Calculated properties

Pb3CdSnTe5 in R-3m, No. 166, R3m-type order, 14% pairs of dissimilar atoms | GGA-PBEsol (remark: doubtful: the gap is so narrow that the bands may be inverted) | hole effective mass (harmonic mean over directions): 0.200 mₑ